Within PBEsol+SOC, MnPdTe2 (R3m, no. 160) is found to have a density of states within about 0.2 eV of the Fermi level of 0.462 states/eV per atom, a largest spin moment on one atom of 3.631 μB and a largest orbital moment on one atom, in size of 0.027 μB.